1. TlMn3S6 (P-3m1): r2SCAN+rVV10 states at Fermi level with spin-orbit coupling 0.29 per eV per atom